PdFe5B2 (Immm, #71), spins ferromagnetic
functional: PBEsol
ΔEf: -0.11 eV atom⁻¹

chalcopyrite silver aluminum telluride
functional: PBEsol
ΔEf: -0.30 eV atom⁻¹

Au5NiAs (P4/mmm, #123)
functional: r2SCAN
ΔEf: 0.18 eV atom⁻¹

Ta5Ag3 (Cmm2)
functional: r²SCAN+SOC
remark: doubtful: it includes the strain energy of another functional's geometry
ΔEf: 0.18 eV atom⁻¹

AcInOS2 (P4/nmm, #129)
functional: r2SCAN
ΔEf: -2.10 eV atom⁻¹

La4CoBi2 (Cmmm, #65)
functional: PBEsol
ΔEf: -0.64 eV atom⁻¹

ScCrC2 (P4/nmm)
functional: PET-OMat-S (machine-learned potential)
ΔEf: -0.30 eV atom⁻¹

TlAlPo2 (I4/mcm, #140)
functional: PBEsol
ΔEf: -0.23 eV atom⁻¹

CaFeNiSi2 (C2, #5)
functional: r²SCAN+rVV10
ΔEf: -0.48 eV atom⁻¹

Pt3NiGe4 (Pm, #6)
functional: HSE06
ΔEf: -0.53 eV atom⁻¹

MgGeO3 (magnesium metagermanate) (P21/m, #11)
functional: SCAN+rVV10
remark: doubtful: it includes the strain energy of another functional's geometry
ΔEf: -2.39 eV atom⁻¹
experimental value: MgGeO3 (phase not stated): formation enthalpy -1208.3 kJ/mol (298 K)

Cd4SnS5 (R-3m, #166)
functional: PET-OMat-S (machine-learned potential)
ΔEf: -0.49 eV atom⁻¹

HgMn6S7 (I-4m2, #119)
functional: MACE-MPA-0 (machine-learned potential)
ΔEf: -0.48 eV atom⁻¹

TiPtRu2 (P21/m)
functional: HSE06
remark: doubtful: it includes the strain energy of another functional's geometry
ΔEf: -0.53 eV atom⁻¹

Ag2Sb2MnSe6 (C2, #5), C2 order with 44% unlike pairs
functional: r²SCAN+rVV10
remark: doubtful: it includes the strain energy of another functional's geometry
ΔEf: -0.33 eV atom⁻¹

Ba2CoWO6 (Fm-3m, #225)
functional: PBEsol
ΔEf: -2.42 eV atom⁻¹

Zr3Ru2Cu (Cmmm)
functional: MS-B86bl
remark: doubtful: it includes the strain energy of another functional's geometry
ΔEf: -0.49 eV atom⁻¹

TiTa2MoO6 (R3, #146)
functional: MS-PBEl
remark: doubtful: it includes the strain energy of another functional's geometry
ΔEf: -2.07 eV atom⁻¹

PbBi2O6 (P-31m, #162)
functional: PBEsol
ΔEf: -0.98 eV atom⁻¹

HfZrTaTe6 (R3, #146)
functional: optB88-vdW
ΔEf: -0.66 eV atom⁻¹

zircon lutetium orthovanadate
functional: HSE06
ΔEf: -3.15 eV atom⁻¹

MgY3Sn2 (P4/mmm, #123)
functional: vdW-DF2
ΔEf: -0.37 eV atom⁻¹

CsCoBr3 (P63/mmc, #194)
functional: PBEsol
ΔEf: -1.06 eV atom⁻¹

Ag2SnGeSi2P6 (P1, #1), P1 order with 50% unlike pairs
functional: LDA
remark: doubtful: it includes the strain energy of another functional's geometry
ΔEf: -0.04 eV atom⁻¹